Calculations on a pair made of substitutional N on the O site and a Si-on-Hf antisite in hafnon (HfSiO4) (most stable geometry for each charge state) with DFT-r2SCAN (remark: not checked against measurements) yield a (+/0) charge transition level above the VBM of 1.35 eV, a pressure coefficient of ε(+1/0) − E_V of -4 meV/GPa and a d[E_C − ε(+1/0)]/dP of 29 meV/GPa.
Calculations on an O atom (bonded to 2 In and 2 Ga at 1.94 to 2.36 Å) in non-crystalline In-Ga oxide of metal composition In:Ga = 2:1 (melt-quench model no. 4, without defects) with DFT-r2SCAN (remark: such values missed their lab check; a learned potential made the glass; the sign means little, as η is near 1) yield a NQCC C_Q for ¹⁷O of 2.67 MHz and a quadrupolar asymmetry of 0.92.
With r2SCAN on HSE06 geometries, we obtain for Pt on Ga's site in β-Ga2O3 [C2/m] (charge 0, spin 1/2, on the Ga site with 6 O at a mean 2.00 Å, about C1 symmetry, nucleus: Ga with 6 O at 1.93 to 2.13 Å, 3.13 Å from the atom with the most spin) (remark: the isotropic part lacks core polarization; in a test radical the isotropic part was over 25% off the all-electron value) a gallium-69 contact hyperfine constant of -18.0 MHz and an anisotropic part (A∥ − a_iso)/2 of the ⁶⁹Ga hyperfine interaction of 0.23 MHz.
With PW6B95-D3(BJ)//ωB97X-D3(BJ), we obtain for the gas-phase protolysis Co(EtCp)2 + CH3OH → Co(CH3O)(EtCp) + EtCpH (EtCpH: 1-ethylcyclopentadiene) (remark: the same calculation in ωB97M-V missed its lab check on activation energies; the saddle lies below the separated products) a transition-state enthalpy relative to the free reactants at 298 K for the quartet pathway of 76.7 kJ mol⁻¹.
Calculations on an ordered monolayer of the phosphonic acid C6H6F9O3P (R-PO(OH)2 → RPO3H* + ½ H2, R = 1H,1H,2H,2H-perfluorohexyl) on bare Ta(110) substrate (coverage 3.72 molecules nm⁻², 2 per surface cell) with BEEF-vdW on rev-vdW-DF2 geometries (remark: this kind of calculation missed its lab check; such changes were mostly too negative) yield a Φ_coated − Φ_uncoated of -0.29 eV.
Calculations on Hf on Al's site in GaAl3P4 [P-43m] (an ordered alloy, in the growth that favours it most, with chemical potentials relative to the elements of -1.82 eV for Hf and -0.44 eV for Al) with r2SCAN with HSE06 band edges (remark: not checked against measurements) yield a defect formation energy of the +1 charge state for E_F at the valence band edge of 0.92 eV and a formation energy with the Fermi level at midgap of 2.07 eV.
Calculations on HfHF3 + BH3 → HfH2F2 + BH2F (gas-phase ligand exchange) with PW6B95-D3(BJ)//ωB97X-D3(BJ) (remark: not checked against measurements) yield an enthalpy of reaction at 298 K of 77.6 kJ mol⁻¹.
Calculations on an O atom (bonded to 2 Ga and 1 Zn; 2.86 Å from the defect) at interstitial H (charge +1; as a hydroxyl; nearest metals Zn at 2.4 Å, Ga at 2.4 Å, Ga at 2.6 Å, Zn at 2.6 Å and Ga at 2.8 Å) in non-crystalline Ga-Zn oxide of metal composition Ga:Zn = 2:1 with DFT-r2SCAN (remark: such values missed their lab check; a learned potential made the glass; includes a lasting rearrangement of the glass) yield a NQCC C_Q for ¹⁷O of 5.46 MHz and a quadrupolar asymmetry of 0.60.
Calculations on the aqueous equilibrium [Cu(H2O)6]²⁺ + C6H12NO4⁻ ⇌ [Cu(C6H12NO4)(H2O)2]⁺ + 4 H2O (ligand, in any protonation state: bicinate) with ωB97M-V/C-PCM//B3LYP-D4 with no outer waters (remark: the same calculation in ωB97M-V/SMD missed its lab check) yield a binding constant expressed as log10 K at 25 °C of 25.3.
With DD-PBE0 on HSE06 geometries, we obtain for Ti on Al's site next to interstitial H in wurtzite AlN [P63mc] (charge -2, spin 1, about Cs symmetry, nucleus: Al with 4 N at 1.85 to 1.90 Å, 3.13 Å from the atom with the most spin) a ²⁷Al C_Q of -3.46 MHz and a net spin within the atom's Voronoi cell of 0.008 electrons.
Calculations on titanium-doped Hf0.5Zr0.5O2, antipolar orthorhombic phase (Pbca), dopant concentration 12.5% of cation sites (in-plane lattice fixed to the polar phase's (001) plane at +2% biaxial strain, most stable orientation of this phase, one Hf14Zr14Ti4O64 special quasirandom structure) with r2SCAN+rVV10 yield a mean net Bader charge of Ti of 2.35 e, a mean net Bader charge of Hf of 2.73 e, a mean net Bader charge of Zr of 2.69 e and a mean net Bader charge of O of -1.33 e.
With RPBE//r2SCAN+rVV10, we obtain for the reaction O-WCl4* + H2O2 → O-WCl3(OOH)* + HCl (co-reactant's ligand exchange; following O-H* + WCl5 → O-WCl4* + HCl; the grafted W is bonded to one O and one OH of the surface) on SiO2(101) surface (α-cristobalite) bearing 4.9 OH/nm² as single silanols (surface supercell of 1.63 nm²) (remark: not checked against measurements) an adsorption energy before reaction (negative if bound) of -0.76 eV, an overall reaction energy, from separated reactants to separated products of -0.40 eV, a reaction energy ΔE, separated reactants → separated products, at the most favorable site found of -0.14 eV, an energy of the adsorbed products relative to the separated reactants, before desorption of -0.47 eV and a desorption energy of the gas-phase product of 0.07 eV.
Calculations on substitutional S in Mo [Im-3m] (108 atoms in the defect-free supercell) with DFT-r2SCAN (remark: not checked against measurements) yield a stabilisation energy ΔE with respect to interstitial sulfur (any substituted host atom moved to the bulk) of 2.58 eV.
Calculations on a pair made of substitutional N on the O site and substitutional N on the O site in monoclinic ZrO2 (charge +1, at a 3-fold site of O, C1 symmetry, local vibrational mode: the only one, mainly a stretch of N-N) with DFT-r2SCAN (remark: its lab check passed, but had no case like this) yield a Δω_harm (¹⁴N → ¹⁵N at both defect N sites) of -38.3 cm-1.
With harmonic transition-state theory on optB88-vdW//rev-vdW-DF2, we obtain for SiClCH3* → CH3* + SiCl* on the Mo/Si-terminated tetragonal MoSi2(110) surface (remark: the same calculation in rev-vdW-DF2 missed its lab check on barriers) a log10 k_fwd (s⁻¹) at 200 °C of 2.1, a log10 k_fwd (s⁻¹) at 300 °C of 3.9, a log10 k_fwd (s⁻¹) at 400 °C of 5.2 and a log10 of the backward rate constant in site⁻¹ s⁻¹ at 300 °C and unit coverages of 8.9.
Calculations on interphase-boundary diffusion of Ge along coincidence-matched Ir(111)/O-terminated α-quartz SiO2(0001) (13:4 lattice match, 13.9° rotation, strains of -0.4% and -0.4% in SiO2) with DFT-r2SCAN (remark: this method missed its lab check; an idealized interface; metastable, as the host can rebuild around the defect) yield an E_m of the Ge interstitial/interstitialcy along [-101] of 1.67 eV and an E_m of the Ge interstitial/interstitialcy along [1-21] of 1.67 eV.
With PBEsol + Landauer transport, we obtain for B-doped Σ7 (111) twist grain boundary in fcc Cu (interstitial solute, areal density 0.86 nm⁻²) (remark: the same calculation in r2SCAN missed its lab check on pure metals' clean boundaries; the solute changed the boundary's structure; may not be converged) a ΔRA relative to the clean boundary of 0.030 fΩ m², a specific resistance of 0.136 fΩ m², an average reflection probability R of 13.1 % and a G/A (Landauer) of 0.9684 ×10¹⁵ S/m².
With optB88-vdW//rev-vdW-DF2, we obtain for SiH3CH3 on Si-terminated Mo3Si(110) with 11.1 C atoms per nm² preadsorbed (A = 1.35 nm²) (remark: the same calculation in rev-vdW-DF2 missed its lab check on clean surfaces; the surface itself rearranges; the layer rearranges into a lower form than its reference; an adsorbed state may be short-lived; it may split as it lands; the layer has a lower arrangement that the search missed; may include a further rebuilding of the surface) a ΔE_ads (negative for stable adsorption) of -0.47 eV.
Calculations on a single Co adatom on Al(111) with Ta in a quarter of its top layer with r2SCAN+rVV10 (remark: this method missed its lab check on metal adatoms; functionals disagree on its spin; the added element's arrangement is assumed; one such structure, met by chance) yield an adsorption energy relative to the gas-phase atom after incorporation into or restructuring of the surface of -4.433 eV.
With RPBE//r2SCAN+rVV10, we obtain for the reaction N-H* + SiH3(NiPr2) → N-SiH3* + HNiPr2 (first ligand exchange) on Si(100)-2×1 surface with one NH2 and one H per dimer and all NH2 groups aligned on one side of the row (simulation cell of area 1.18 nm²) (remark: r2SCAN+rVV10 missed its lab check on barriers) a ΔE‡ relative to the adsorbed reactants of 0.93 eV, a transition state energy E_TS referenced to the non-interacting reactants of 1.40 eV, an E_a,rev (from adsorbed products) of 1.35 eV and an overall E_a (max. rise from any state to a later state, incl. desorption) of 1.40 eV.
Calculations on a pair made of substitutional Zn on the Sn site and an O vacancy in rutile SnO2 (charge +1, spin 1/2, about Cs symmetry, nucleus: Zn with 4 O at 1.93 to 2.07 Å, part of the defect, 2.3 Å from the atom with the most spin) with DD-PBE0 on HSE06 geometries (remark: the isotropic part lacks core polarization) yield a ⁶⁷Zn isotropic hyperfine interaction A_iso of -4.52 MHz and a ⁶⁷Zn anisotropic hyperfine constant b (A∥ = a + 2b) of 0.21 MHz.
Calculations on the band of the antisymmetric Si-C stretch of CH3 bonded to Si (mixed with the rock of CH3 bonded to Si; 2 modes per cell) at the reacting site after the step N-H* + SiMe3Cl → N-SiMe3* + HCl on β-Si3N4(0001) with 6.0 NH2/nm² and 6.0 NH/nm² (simulation cell of 1.5 nm²) with rev-vdW-DF2 (remark: not checked against measurements; the product may have lower forms; less sure, as it couples to atoms that were held) yield an infrared band strength per cell for out-of-plane polarisation of 1.3 km/mol.
With DFT-r2SCAN, we obtain for an In atom (bonded to 6 O; 3.95 Å from the defect) at an O vacancy holding one H (charge +1; as H on metal; the missing O was bonded to 3 In and 1 Ga; nearest metals In at 2.0 Å, In at 2.4 Å, Ga at 2.5 Å, In at 2.6 Å and In at 2.8 Å) in non-crystalline In-Ga oxide of metal composition In:Ga = 3:1 (remark: such values missed their lab check, which had only other elements; a learned potential made the glass; includes a lasting rearrangement of the glass; the sign means little, as η is near 1) a QCC C_Q for In-115 of 185 MHz and a quadrupolar asymmetry of 0.91.
With DFT-r2SCAN, we obtain for a pair made of a Hf vacancy and the H interstitial in monoclinic HfO2 [P21/c] (spin state with total moment 0 μB for defect charge -1 and 1 μB for defect charge -2, metastable form of the defect at charge -2) (remark: one charge is never the lowest (negative U); this method missed its lab check) a (-/2-) charge transition level above the VBM of 1.13 eV and a (-/2-) charge transition level below the CBM of 3.46 eV.
With TASK on r2SCAN geometries, we obtain for Zn2SnO4 (P4122) with Hf at 6.25% of the Sn positions and a dopant density of 7.7×10^20 cm^-3 (periodic neutral impurities, r2SCAN lattice of the undoped host, spin-orbit coupling neglected) (remark: the same calculation in HSE06 missed its lab check) a computed dopant-induced band-gap change ΔE_g between host-derived band edges of 0.084 eV.
Calculations on the Rh(111)/Pca2_1-Hf0.5Zr0.5O2(111)/Rh(111) junction in short circuit (6 cation planes thick, ordered alloy, fcc Rh strained to fit the film, abrupt single-domain model, polarization counted from cubic fluorite, with 1/2 O removed and 1/2 N added for each outermost cation at its top interface, at the bottom electrode) with r2SCAN+rVV10 (remark: this method missed its lab check; includes any change in the interface's bonding) yield a Φ_n(P away from electrode) − Φ_n(P toward electrode) of -0.19 eV and a λ_eff of -0.026 angstrom.
Calculations on single Hf atom on freestanding GaSe monolayer with one Se vacancy in the top Se layer (binding site reached from above the sheet) with r2SCAN+rVV10 yield a Bader partial charge of hafnium of 1.33 e, a Hirshfeld magnetic moment of Hf of 0.00 μB, a net spin moment of 0.0 μB, a shortest Hf–Ga interatomic distance of 2.60 angstrom and a shortest Hf–Se interatomic distance of 2.75 angstrom.
Calculations on solid Os2(C5HF6N2)2(CO)6 (C5HF6N2 has SMILES FC(F)(F)c1cc(C(F)(F)F)[n-]n1) (molecular crystal, space group P-421m, 2 formula units per primitive cell) with r2SCAN-D4//rev-vdW-DF2 (remark: the same calculation in rev-vdW-DF2 missed its lab check on differences between like compounds; melting and decomposition are ignored; this method overstates metal-organics' vapor pressures, on average over tenfold) yield a log₁₀(P_sat/Pa) at 75 °C of 0.0, a log₁₀(P_sat/Pa) at 125 °C of 2.3 and a log₁₀(P_sat/Pa) at 175 °C of 4.0.
Calculations on (0001) cleavage through a layer of substitutional Hf on Co sites in Co [P63/mmc] (Hf areal density 4.78 nm⁻², i.e. 1 per 4 in-plane primitive cells, uncharged cell, interlayer spacing 1.98 Å at the cut) with r2SCAN+rVV10 on rescaled PBEsol geometries (remark: not checked against measurements) yield a relaxed cleavage energy (sum over both faces) of 4.52 J/m^2.
Calculations on a surface Cu atom (bonded to O; 3.2 Å below the adsorbate-free surface's top heavy atom; one of 6 alike) beside reacted AlMe3 (split into CH3Al (on O), CH3 (on O) and CH3CuO (with CuO from the slab, with no bond to the surface)) on bare, unpassivated (111) Cu2O (at a coverage of 0.81/nm²) with r2SCAN ΔSCF on r2SCAN+rVV10 geometries (remark: its lab check passed, but had no case like this; another termination may be more stable; the surface is metastable, as it has a lower form; includes a rearrangement of the slab; its calibration, in a metal, may not carry over; other products may be lower; less sure for a transition metal in a compound) yield a binding energy E_b of the copper 2p3/2 level with respect to the vacuum level of the surface without adsorbates (calibrated to one measured line) of 937.33 eV.
With DLPNO-CCSD(T)/CBS//B3LYP-D4 plus ωB97M-V/SMD solvation, we obtain for aqueous hydrolytic cleavage of the Si–Si bond of SiH3–SiH3 by water, a molecular cluster model of silicon (+2 explicit H2O, pure H2O, direct, no adduct) (remark: this method missed its lab check) a ΔG‡ at 25 °C (maximum rise in G from the reactants or any prior minimum) of 160.6 kJ mol⁻¹ and a base-10 logarithm of the per-bond Eyring rate (s⁻¹) in neat water at 25 °C of -15.3.
Calculations on a pair made of substitutional Ga on the Mg site and an O vacancy in MgO (most stable geometry for each charge state) with DFT-r2SCAN (remark: not checked against measurements) yield a relaxation volume at charge +1, Fermi level at the top of the valence band of 1.4 Å3, a trace of the relaxation volume tensor for q = +1, E_F at the CBM of 11.2 Å3, a (dE_f/dε_∥)_min over orientations, (001) biaxial strain, tension positive, q = +1, E_F = E_VBM of -60 meV/%, a max. slope of formation energy vs. (001) biaxial tensile strain across orientational variants of the defect, q = +1, E_F = VBM of -1 meV/%, a strain derivative of the defect formation energy for uniaxial stress along [110] (tensile strain positive), charge state +1, E_F at the VBM, minimum over defect orientations of -28 meV/% and a max. dE_f/dε over orientations (uniaxial stress ∥ [110], tensile ε > 0, q = +1, E_F = E_VBM) of -1 meV/%.